First-principles data

crystal & space group & functional & magnetic moment [μB/atom] \\
\hline
rhombohedral NaCd4P3 & #166 & DFT-r2SCAN & 0.0 \\